Relaxed structures from a DFT study of an O vacancy near the interface of GeO2 on Ge(001)

They can include metastable forms and reference structures, such as a clean host or a free molecule. Learned potentials proposed many of the starting structures, and made any amorphous part.

A periodic cell (Ge124H6O62, charge -2), relaxed in r2SCAN:
192
Lattice="11.3532 0 0 0 11.3532 0 0.4811 -0.3806 28.5721" pbc="T T T"
O 5.005 4.851 0.052
H 4.389 9.216 0.059
O 5.947 0.327 0.538
O 3.148 2.828 0.781
O 8.561 8.243 0.771
H 11.095 5.438 1.026
Ge 7.23 1.314 1.272
Ge 2.041 7.455 1.272
Ge 9.759 9.47 1.281
Ge 1.943 1.656 1.395
Ge 4.277 4.038 1.451
Ge 10.138 4.369 1.546
Ge 3.86 9.172 1.475
Ge 7.395 7.113 1.551
Ge 0.174 8.378 2.628
Ge 8.611 11.177 2.647
Ge 0.151 2.745 2.731
Ge 2.93 5.627 2.712
Ge 3.013 11.176 2.671
Ge 5.884 2.747 2.759
Ge 5.713 8.337 2.835
Ge 8.654 5.604 2.982
Ge 4.446 1.245 4.122
Ge 10.052 1.255 4.083
Ge 7.162 9.843 4.147
Ge 1.486 9.866 4.123
Ge 1.523 4.19 4.162
Ge 10.155 7.035 4.226
Ge 7.206 4.136 4.27
Ge 4.369 6.892 4.257
Ge 2.972 2.705 5.51
Ge 8.654 2.671 5.578
Ge 0.138 5.563 5.647
Ge 2.914 8.4 5.558
Ge 8.63 8.437 5.558
Ge 5.801 11.232 5.627
Ge 11.428 11.232 5.579
Ge 5.764 5.506 5.685
Ge 1.518 1.312 6.957
Ge 7.219 1.29 7.037
Ge 4.33 4.082 7.045
Ge 10.039 4.12 7.014
Ge 1.539 6.983 7.047
Ge 7.215 6.992 6.991
Ge 4.344 9.801 7.002
Ge 10.012 9.828 7.031
Ge 5.763 2.685 8.445
Ge 11.463 2.707 8.424
Ge 8.6 5.552 8.413
Ge 5.772 8.379 8.425
Ge 11.424 8.379 8.436
Ge 2.91 11.232 8.394
Ge 2.93 5.534 8.464
Ge 8.601 11.223 8.476
Ge 4.309 1.28 9.846
Ge 7.161 4.151 9.832
Ge 1.509 9.797 9.827
Ge 10.039 1.297 9.865
Ge 1.492 4.118 9.885
Ge 4.366 6.954 9.87
Ge 9.998 6.957 9.866
Ge 7.162 9.794 9.882
Ge 8.584 2.745 11.228
Ge 2.918 2.697 11.305
Ge 5.745 5.518 11.31
Ge 11.411 5.539 11.29
Ge 2.929 8.389 11.261
Ge 8.566 8.356 11.307
Ge 5.682 11.197 11.263
Ge 11.447 11.188 11.257
Ge 7.096 1.338 12.575
Ge 1.504 1.221 12.701
Ge 9.951 4.145 12.707
Ge 1.52 6.958 12.674
Ge 7.122 6.952 12.749
Ge 10.028 9.785 12.692
Ge 4.302 4.125 12.764
Ge 4.295 9.794 12.757
Ge 8.503 -0.086 13.921
Ge 11.366 2.626 14.011
Ge 5.753 2.684 14.131
Ge 11.496 8.364 14.126
Ge 2.868 -0.182 14.24
Ge 8.525 5.539 14.182
Ge 2.89 5.583 14.179
Ge 5.651 8.333 14.187
Ge 9.9 1.238 15.403
Ge 1.404 4.03 15.397
Ge 7.198 9.815 15.373
Ge 10.062 6.95 15.527
Ge 4.401 1.185 15.593
Ge 6.992 4.211 15.602
Ge 4.307 6.917 15.747
Ge 1.47 9.732 15.759
Ge 9.072 8.898 16.64
Ge 10.792 10.762 16.731
Ge 3.067 2.89 16.761
Ge 8.711 2.913 16.755
Ge 11.202 5.223 16.839
Ge 5.865 11.087 16.939
O 4.012 4.33 17.035
O 9.848 4.166 17.258
Ge 5.497 5.359 17.336
Ge 2.896 8.347 17.323
H 6.757 0.652 17.78
H 0.458 5.577 18.178
O 8.329 8.62 18.238
O 10.77 0.221 18.334
O 2.374 2.413 18.338
O 8.259 2.278 18.374
Ge 4.641 9.664 18.532
O 1.946 7.375 18.568
O 5.69 8.584 19.43
O 10.544 7.446 19.541
O 3.9 10.962 19.494
O 1.007 9.69 19.601
O 4.379 3.759 19.777
O 7.25 4.479 19.811
Ge 0.86 7.962 19.825
Ge 9.074 8.412 19.799
Ge 2.794 3.025 19.915
Ge 8.433 3.168 19.866
Ge 11.043 10.81 19.873
O 10.087 3.7 20.021
O 1.532 4.084 20.512
O 9.629 9.952 20.461
Ge 5.674 4.607 20.598
O 5.187 6.271 20.644
O 11.614 0.684 20.946
O 7.908 7.685 20.861
Ge 6.124 7.771 20.977
Ge 3.949 0.354 21.058
O 2.861 1.712 21.053
O 8.062 2.127 21.23
Ge 11.296 3.925 21.251
O 5.597 0.873 21.365
O 1.272 7.641 21.501
O 10.976 5.435 22.023
O 5.59 9.122 22.013
Ge 6.551 2.118 22.125
O 5.885 3.747 22.131
O 3.333 10.648 22.288
Ge 11.439 1.093 22.63
O 11.134 2.804 22.572
Ge 0.513 6.711 22.798
O 10.145 0.118 23.229
Ge 4.432 9.631 23.204
Ge 6.377 6.698 23.452
O 3.606 2.761 23.647
O 10.531 7.476 23.671
O 1.403 0.905 23.767
O 6.899 1.68 23.771
H 3.94 3.637 23.894
O 1.817 6.203 23.853
O 4.736 5.886 24.036
O 7.926 5.886 24.034
O 3.379 8.5 23.98
O 5.13 10.726 24.38
Ge 3.347 6.827 24.508
Ge 2.285 2.161 24.606
O 8.017 10.512 24.589
Ge 6.622 0.21 24.662
Ge 9.394 6.565 24.7
O 6.269 8.056 24.686
Ge 9.637 -0.199 24.878
O 1.247 3.485 25.035
O 10.38 5.229 25.241
O 10.579 9.821 25.496
H 9.675 1.021 25.773
O 2.99 1.384 26.001
O 8.823 7.617 26.014
Ge 11.48 4.235 26.116
Ge 7.092 7.915 26.205
O 6.481 0.721 26.34
O 3.149 6.798 26.266
O 1.782 10.064 26.54
O 10.532 2.969 26.895
O 11.803 7.671 26.933
Ge 11.545 9.396 26.861
O 6.381 6.531 27.033
Ge 2.704 0.076 27.09
O 6.786 9.325 27.212
O 1.086 5.058 27.337
Ge 1.829 6.664 27.418
Ge 5.979 10.858 27.48
O 8.14 4.321 27.589
O 4.235 10.758 27.582
Ge 9.374 3.221 28.209
Ge 6.939 5.431 28.272
O 10.793 9.9 28.37
O 1.766 0.654 28.456
O 8.624 1.642 28.494

A periodic cell (Ge124H6O62, charge +2), relaxed in HSE06:
192
Lattice="11.3532 0 0 0 11.3532 0 0.4811 -0.3806 28.5721" pbc="T T T"
O 4.952 4.855 0.114
H 4.259 9.338 0.074
O 5.756 0.567 0.559
O 3.12 2.81 0.837
O 8.535 8.229 0.786
H 11.116 5.417 1.02
Ge 7.168 1.349 1.325
Ge 1.999 7.431 1.324
Ge 9.726 9.458 1.318
Ge 1.943 1.633 1.469
Ge 4.235 4.019 1.504
Ge 10.146 4.355 1.542
Ge 3.818 9.175 1.515
Ge 7.411 7.108 1.643
Ge 0.142 8.376 2.672
Ge 3.005 11.167 2.75
Ge 8.556 11.165 2.655
Ge 0.132 2.727 2.755
Ge 5.862 2.769 2.828
Ge 2.901 5.609 2.757
Ge 5.693 8.335 2.86
Ge 8.689 5.582 3.022
Ge 10.025 1.236 4.088
Ge 4.451 1.237 4.175
Ge 1.503 4.168 4.197
Ge 7.144 9.832 4.178
Ge 1.47 9.851 4.164
Ge 7.212 4.143 4.309
Ge 4.354 6.883 4.278
Ge 10.167 7.02 4.274
Ge 2.97 2.694 5.536
Ge 8.657 2.659 5.593
Ge 2.911 8.389 5.58
Ge 8.628 8.426 5.575
Ge 11.409 11.224 5.595
Ge 0.147 5.549 5.686
Ge 5.765 5.51 5.709
Ge 5.808 11.224 5.666
Ge 1.517 1.295 6.967
Ge 10.047 4.1 7.028
Ge 7.225 6.985 7.01
Ge 4.35 9.785 7.016
Ge 10.016 9.812 7.048
Ge 7.24 1.278 7.057
Ge 4.346 4.065 7.061
Ge 1.557 6.968 7.071
Ge 11.474 2.688 8.43
Ge 8.617 5.537 8.414
Ge 5.784 8.368 8.43
Ge 11.446 8.37 8.444
Ge 2.919 11.217 8.395
Ge 5.791 2.671 8.457
Ge 2.957 5.519 8.471
Ge 8.623 11.215 8.49
Ge 4.336 1.254 9.84
Ge 7.2 4.131 9.838
Ge 1.533 9.787 9.834
Ge 10.068 1.279 9.876
Ge 1.522 4.092 9.872
Ge 4.392 6.937 9.869
Ge 10.027 6.937 9.86
Ge 7.186 9.777 9.874
Ge 8.635 2.738 11.238
Ge 2.942 2.666 11.287
Ge 5.784 5.504 11.292
Ge 11.453 5.514 11.267
Ge 2.964 8.373 11.251
Ge 8.607 8.351 11.287
Ge 5.71 11.166 11.254
Ge 11.483 11.179 11.265
Ge 7.142 1.304 12.543
Ge 1.536 6.955 12.646
Ge 1.558 1.199 12.704
Ge 4.34 4.103 12.72
Ge 10.048 4.116 12.71
Ge 7.179 6.925 12.711
Ge 10.07 9.763 12.678
Ge 4.33 9.765 12.75
Ge 8.559 -0.1 13.895
Ge 5.723 2.596 14.074
Ge 11.49 2.634 14.051
Ge 2.896 5.532 14.126
Ge 8.652 5.58 14.12
Ge 11.515 8.331 14.117
Ge 5.757 8.337 14.15
Ge 2.911 11.138 14.232
Ge 10.016 1.178 15.355
Ge 7.274 3.997 15.388
Ge 7.279 9.807 15.366
Ge 1.497 4.053 15.504
Ge 4.411 1.147 15.617
Ge 10.116 6.944 15.572
Ge 4.189 7.079 15.653
Ge 1.488 9.705 15.715
Ge 5.47 5.183 16.445
Ge 9.111 8.891 16.671
Ge 10.863 10.737 16.738
Ge 8.891 2.798 16.771
Ge 3.153 2.856 16.866
Ge 11.244 5.232 16.902
Ge 5.964 11.102 16.903
O 4.44 4.054 17.245
O 9.879 4.162 17.237
Ge 2.851 8.386 17.38
H 6.811 0.636 17.817
O 10.986 0.264 18.292
H 0.443 5.572 18.27
O 8.331 8.614 18.268
O 8.349 2.216 18.352
Ge 4.615 9.779 18.447
O 2.494 2.481 18.459
O 1.992 7.358 18.61
O 3.942 -0.172 19.288
O 7.039 4.316 19.604
O 10.58 7.506 19.561
O 1.109 9.678 19.605
O 5.453 8.818 19.716
Ge 8.39 3.177 19.802
Ge 9.173 8.535 19.783
Ge 11.211 10.876 19.842
Ge 0.905 7.968 19.856
O 9.938 3.917 20.049
O 4.101 4.254 20.002
Ge 2.79 3.094 20.061
O 9.735 10.08 20.364
O 1.389 3.943 20.622
Ge 5.667 4.557 20.671
Ge 4.102 0.346 20.931
O 0.459 0.69 20.948
Ge 6.255 7.852 20.859
O 7.981 7.912 20.903
O 3.151 1.775 21.143
O 5.661 6.251 21.088
O 8.112 2.122 21.159
O 5.762 0.714 21.329
Ge 11.141 3.902 21.311
O 1.254 7.606 21.523
O 3.65 10.291 21.873
Ge 6.649 2.014 22.09
O 5.888 3.587 22.093
O 10.927 5.401 22.135
O 10.835 2.689 22.506
Ge 11.475 1.078 22.619
O 5.768 8.374 22.569
Ge 0.433 6.731 22.809
O 10.342 -0.074 23.213
Ge 4.47 9.591 23.218
O 1.538 1.049 23.629
O 10.447 7.542 23.628
O 6.992 1.671 23.744
O 7.731 6.365 23.744
O 3.517 3.021 23.807
O 1.733 6.301 23.899
Ge 6.159 7.076 23.912
O 4.679 6.155 24.006
O 3.339 8.632 24.08
O 5.187 10.853 24.122
H 4.076 3.597 24.335
O 8.045 10.497 24.485
Ge 6.691 0.215 24.642
Ge 3.188 6.96 24.596
Ge 2.189 2.3 24.663
Ge 9.281 6.707 24.653
Ge 9.674 -0.244 24.828
O 0.945 3.49 24.902
O 10.073 5.244 25.145
O 6.108 8.287 25.145
H 9.682 1.053 25.613
O 10.448 9.778 25.613
Ge 11.25 4.289 26.026
O 8.742 7.637 26.031
O 2.813 1.562 26.106
O 6.502 0.693 26.297
O 3.101 6.761 26.312
O 1.672 10.244 26.43
Ge 7.119 8.025 26.563
O 10.364 3.017 26.833
O 0.498 7.747 26.901
Ge 11.541 9.457 26.908
Ge 2.669 0.145 27.092
O 0.903 5.108 27.199
O 6.401 6.587 27.212
O 4.229 10.742 27.327
Ge 1.743 6.639 27.465
O 6.916 9.473 27.486
Ge 5.945 10.952 27.533
O 8.065 4.32 27.669
Ge 9.315 3.216 28.237
Ge 6.906 5.404 28.424
O 10.839 9.891 28.446
O 1.816 0.555 28.547
O 8.587 1.643 28.555

A periodic cell (Ge124H6O62, charge +1, net moment 1 μB), relaxed in HSE06:
192
Lattice="11.3532 0 0 0 11.3532 0 0.4811 -0.3806 28.5721" pbc="T T T"
O 4.954 4.856 0.118
H 4.261 9.344 0.077
O 5.773 0.553 0.546
O 3.121 2.813 0.839
O 8.539 8.233 0.789
H 11.115 5.422 1.02
Ge 7.172 1.347 1.323
Ge 2.004 7.432 1.324
Ge 9.729 9.462 1.323
Ge 1.944 1.637 1.475
Ge 4.237 4.021 1.51
Ge 10.148 4.36 1.546
Ge 3.82 9.18 1.517
Ge 7.411 7.114 1.645
Ge 0.145 8.377 2.673
Ge 8.559 11.169 2.661
Ge 0.133 2.733 2.762
Ge 5.864 2.766 2.828
Ge 2.902 5.612 2.762
Ge 3.004 11.17 2.756
Ge 5.693 8.34 2.865
Ge 8.687 5.587 3.025
Ge 10.025 1.241 4.095
Ge 4.45 1.241 4.182
Ge 1.504 4.174 4.204
Ge 7.145 9.838 4.184
Ge 1.47 9.853 4.169
Ge 7.211 4.145 4.312
Ge 4.353 6.888 4.284
Ge 10.165 7.024 4.278
Ge 2.97 2.7 5.545
Ge 8.657 2.664 5.601
Ge 2.91 8.394 5.588
Ge 8.627 8.431 5.583
Ge 11.409 11.228 5.602
Ge 5.764 5.514 5.713
Ge 0.146 5.555 5.693
Ge 5.809 11.229 5.674
Ge 1.516 1.301 6.975
Ge 10.046 4.106 7.036
Ge 7.22 6.99 7.016
Ge 4.349 9.791 7.025
Ge 7.239 1.284 7.067
Ge 4.346 4.071 7.072
Ge 1.555 6.974 7.08
Ge 10.015 9.818 7.057
Ge 11.474 2.695 8.44
Ge 8.612 5.543 8.421
Ge 5.782 8.374 8.442
Ge 2.919 11.225 8.403
Ge 5.791 2.677 8.471
Ge 2.955 5.526 8.483
Ge 11.443 8.376 8.456
Ge 8.621 11.221 8.501
Ge 1.534 9.795 9.842
Ge 4.334 1.259 9.853
Ge 10.065 1.288 9.888
Ge 1.52 4.1 9.886
Ge 7.2 4.14 9.853
Ge 4.391 6.943 9.883
Ge 10.017 6.942 9.866
Ge 7.182 9.786 9.887
Ge 2.949 2.68 11.3
Ge 8.633 2.744 11.257
Ge 5.78 5.51 11.309
Ge 11.441 5.522 11.275
Ge 2.958 8.38 11.264
Ge 8.597 8.353 11.295
Ge 5.71 11.177 11.274
Ge 11.484 11.19 11.273
Ge 7.127 1.328 12.568
Ge 1.561 1.212 12.712
Ge 4.342 4.111 12.745
Ge 10.044 4.124 12.731
Ge 7.173 6.935 12.729
Ge 1.529 6.954 12.65
Ge 10.064 9.769 12.676
Ge 4.331 9.764 12.768
Ge 8.556 -0.091 13.889
Ge 5.75 2.642 14.118
Ge 11.496 2.642 14.069
Ge 2.9 5.557 14.126
Ge 8.626 5.57 14.142
Ge 11.508 8.34 14.111
Ge 5.729 8.316 14.182
Ge 2.916 11.153 14.237
Ge 9.99 1.203 15.355
Ge 7.269 9.811 15.351
Ge 1.522 4.07 15.505
Ge 7.175 4.109 15.469
Ge 4.411 1.171 15.621
Ge 10.106 6.949 15.562
Ge 4.241 6.957 15.68
Ge 1.488 9.713 15.702
Ge 8.84 2.853 16.718
Ge 9.112 8.91 16.652
Ge 10.863 10.759 16.718
Ge 3.21 2.916 16.879
Ge 11.247 5.237 16.887
Ge 5.629 5.337 16.925
Ge 5.959 11.101 16.898
O 9.918 4.133 17.241
O 4.513 4.016 17.317
Ge 2.869 8.345 17.296
H 6.807 0.624 17.822
O 11.016 0.271 18.282
O 8.356 2.212 18.312
H 0.434 5.592 18.256
O 8.328 8.654 18.256
Ge 4.591 9.748 18.403
O 2.502 2.52 18.462
O 1.981 7.371 18.57
O 3.941 -0.202 19.275
O 7.048 4.279 19.628
O 10.577 7.536 19.552
O 1.129 9.691 19.64
O 5.37 8.723 19.686
Ge 8.404 3.138 19.775
Ge 0.913 7.976 19.824
Ge 9.175 8.572 19.765
Ge 11.228 10.889 19.831
O 9.944 3.89 20.05
Ge 2.808 3.113 20.062
O 4.089 4.315 20.082
O 9.743 10.11 20.355
O 1.4 3.928 20.666
Ge 5.689 4.541 20.701
Ge 6.254 7.84 20.83
Ge 4.108 0.331 20.906
O 0.464 0.707 20.946
O 7.975 7.97 20.889
O 3.194 1.781 21.127
O 8.13 2.064 21.123
O 5.774 6.218 21.199
O 5.775 0.656 21.326
Ge 11.139 3.885 21.314
O 1.259 7.572 21.489
O 3.631 10.302 21.877
Ge 6.674 1.963 22.062
O 5.904 3.529 22.096
O 10.91 5.383 22.14
O 10.822 2.682 22.522
O 5.755 8.38 22.544
Ge 11.47 1.073 22.616
Ge 0.428 6.723 22.78
O 10.346 -0.09 23.21
Ge 4.464 9.587 23.202
O 1.528 1.046 23.636
O 10.443 7.538 23.605
O 7.032 1.623 23.717
O 7.728 6.351 23.717
O 3.514 3.015 23.803
O 1.717 6.304 23.89
Ge 6.147 7.056 23.852
O 4.662 6.141 23.979
O 3.331 8.627 24.066
O 5.187 10.831 24.131
H 4.06 3.613 24.32
O 8.05 10.459 24.493
Ge 6.699 0.186 24.629
Ge 9.274 6.702 24.624
Ge 3.18 6.955 24.576
Ge 2.183 2.301 24.659
Ge 9.675 -0.264 24.821
O 0.947 3.498 24.901
O 10.065 5.246 25.141
O 6.093 8.25 25.108
H 9.673 1.034 25.606
O 10.461 9.767 25.611
Ge 11.246 4.295 26.02
O 8.731 7.631 26.003
O 2.804 1.568 26.108
O 6.511 0.683 26.281
O 3.097 6.755 26.294
O 1.677 10.244 26.439
Ge 7.103 8.008 26.526
O 10.363 3.022 26.831
O 0.501 7.748 26.914
Ge 11.545 9.457 26.914
Ge 2.669 0.152 27.096
O 0.9 5.11 27.196
O 6.395 6.578 27.205
O 4.23 10.755 27.329
Ge 1.751 6.636 27.46
O 6.898 9.455 27.451
Ge 5.95 10.947 27.519
O 8.065 4.32 27.674
Ge 9.319 3.22 28.238
Ge 6.906 5.408 28.425
O 10.835 9.897 28.446
O 1.815 0.562 28.551
O 8.592 1.646 28.555

A periodic cell (Ge124H6O62, charge -2), relaxed in HSE06:
192
Lattice="11.3532 0 0 0 11.3532 0 0.4811 -0.3806 28.5721" pbc="T T T"
O 4.965 4.879 0.147
H 4.285 9.296 0.065
O 5.964 0.356 0.478
O 8.553 8.286 0.816
O 3.124 2.851 0.861
H 11.128 5.452 1.031
Ge 7.22 1.309 1.28
Ge 2.028 7.42 1.319
Ge 9.753 9.501 1.33
Ge 1.927 1.677 1.456
Ge 4.259 4.042 1.53
Ge 10.154 4.389 1.539
Ge 3.823 9.186 1.501
Ge 7.398 7.145 1.577
Ge 0.174 8.393 2.655
Ge 3.001 11.191 2.713
Ge 8.603 11.201 2.685
Ge 5.89 2.745 2.784
Ge 0.146 2.779 2.772
Ge 2.933 5.64 2.785
Ge 5.708 8.369 2.845
Ge 8.671 5.626 2.986
Ge 10.051 1.286 4.11
Ge 4.451 1.263 4.153
Ge 1.521 4.215 4.213
Ge 10.16 7.058 4.248
Ge 1.483 9.882 4.153
Ge 7.158 9.868 4.174
Ge 7.221 4.158 4.274
Ge 4.382 6.929 4.287
Ge 2.993 2.737 5.54
Ge 8.673 2.712 5.598
Ge 2.932 8.44 5.582
Ge 8.644 8.472 5.574
Ge 11.439 11.267 5.599
Ge 5.794 5.541 5.694
Ge 0.151 5.607 5.68
Ge 5.818 11.269 5.656
Ge 1.541 1.345 6.974
Ge 10.061 4.159 7.032
Ge 7.241 7.027 7.004
Ge 4.366 9.841 7.02
Ge 10.032 9.865 7.05
Ge 7.247 1.332 7.054
Ge 4.369 4.12 7.065
Ge 1.565 7.027 7.07
Ge 2.947 -0.073 8.408
Ge 0.145 2.753 8.433
Ge 8.637 5.601 8.422
Ge 5.808 8.428 8.429
Ge 8.638 -0.077 8.49
Ge 5.814 2.734 8.472
Ge 2.974 5.584 8.473
Ge 11.463 8.434 8.457
Ge 1.556 9.857 9.845
Ge 4.356 1.324 9.858
Ge 10.079 1.352 9.877
Ge 1.543 4.162 9.883
Ge 7.223 4.204 9.855
Ge 4.409 7.016 9.874
Ge 10.039 7.003 9.871
Ge 7.201 9.845 9.884
Ge 5.738 -0.106 11.278
Ge 11.505 -0.088 11.266
Ge 2.978 2.756 11.305
Ge 8.664 2.813 11.262
Ge 5.801 5.589 11.299
Ge 11.474 5.592 11.279
Ge 8.617 8.418 11.297
Ge 2.987 8.457 11.274
Ge 7.146 1.412 12.574
Ge 1.577 1.293 12.713
Ge 4.366 4.202 12.742
Ge 10.078 4.199 12.741
Ge 1.571 7.015 12.66
Ge 7.186 7.014 12.735
Ge 10.091 9.842 12.668
Ge 4.358 9.849 12.786
Ge 8.586 -0.012 13.88
Ge 11.534 2.725 14.097
Ge 5.809 2.785 14.119
Ge 8.622 5.617 14.139
Ge 11.556 8.427 14.098
Ge 2.934 -0.096 14.249
Ge 2.968 5.663 14.157
Ge 5.72 8.368 14.203
Ge 7.267 9.902 15.318
Ge 9.993 1.302 15.362
Ge 1.583 4.161 15.529
Ge 7.095 4.312 15.549
Ge 10.117 7.037 15.504
Ge 4.421 1.345 15.587
Ge 1.53 9.783 15.717
Ge 4.374 6.928 15.764
Ge 9.127 8.995 16.6
Ge 8.806 2.99 16.671
Ge 10.876 10.831 16.698
Ge 5.926 -0.118 16.808
Ge 11.26 5.337 16.849
Ge 3.277 3.061 16.98
O 9.971 4.193 17.205
Ge 2.948 8.399 17.282
Ge 5.763 5.503 17.371
O 4.542 4.155 17.454
H 6.813 0.745 17.707
O 8.343 2.299 18.246
H 0.434 5.712 18.217
O 8.373 8.683 18.169
O 11.002 0.283 18.29
Ge 4.611 9.918 18.351
O 2.545 2.635 18.541
O 2.004 7.465 18.558
O 3.777 -0.105 19.194
O 10.581 7.583 19.483
O 5.672 9.311 19.591
O 1.109 9.735 19.718
Ge 8.409 3.048 19.807
Ge 0.899 8.011 19.818
Ge 9.103 8.542 19.753
Ge 11.161 10.886 19.845
O 7.013 4.114 19.88
O 9.968 3.777 20.069
Ge 2.872 3.072 20.199
Ge 6.098 7.607 20.159
O 9.686 10.097 20.336
O 4.164 4.246 20.382
O 7.86 7.888 20.723
O 1.426 3.841 20.801
Ge 4.088 0.204 20.87
O 11.689 0.74 20.961
O 8.222 1.795 21.011
Ge 5.754 4.318 21.105
O 5.797 0.407 21.207
O 3.212 1.675 21.185
Ge 11.134 3.833 21.361
O 1.23 7.526 21.47
O 6.07 5.805 21.876
O 3.557 10.23 21.865
Ge 6.8 1.583 21.988
O 10.884 5.354 22.132
O 5.944 3.054 22.274
O 5.541 8.172 22.333
Ge 11.368 1.042 22.644
O 10.765 2.671 22.608
Ge 0.386 6.708 22.778
Ge 4.474 9.364 23.072
O 10.26 -0.147 23.226
Ge 6.056 6.738 23.419
O 7.336 1.137 23.571
O 10.387 7.515 23.578
O 1.422 0.992 23.675
O 3.487 2.973 23.768
O 7.737 6.158 23.787
O 4.502 5.962 24.008
O 1.616 6.3 23.952
O 3.247 8.585 24.037
O 5.199 10.625 24.046
H 3.781 3.837 24.079
Ge 6.729 -0.137 24.567
Ge 2.162 2.261 24.614
Ge 9.214 6.645 24.581
Ge 3.149 6.924 24.556
O 8.091 10.128 24.658
O 6.035 7.975 24.788
Ge 9.659 10.927 24.847
O 0.992 3.502 24.925
O 10.121 5.269 25.184
O 10.649 9.697 25.562
H 9.591 0.844 25.673
O 2.797 1.482 26.039
Ge 11.28 4.3 26.02
O 8.677 7.574 25.984
O 6.491 0.535 26.17
Ge 6.964 7.859 26.232
O 3.037 6.823 26.308
O 1.78 10.097 26.637
O 10.399 3.016 26.835
Ge 11.566 9.415 26.982
Ge 2.655 0.156 27.126
O 6.313 6.474 27.083
O 0.936 5.068 27.238
O 11.775 7.706 27.18
O 6.641 9.254 27.246
Ge 1.759 6.607 27.485
Ge 5.955 10.848 27.452
O 4.219 10.897 27.563
O 8.066 4.294 27.687
Ge 9.35 3.224 28.223
Ge 6.898 5.431 28.343
O 10.771 9.973 28.441
O 1.748 0.696 28.518
O 8.646 1.642 28.543
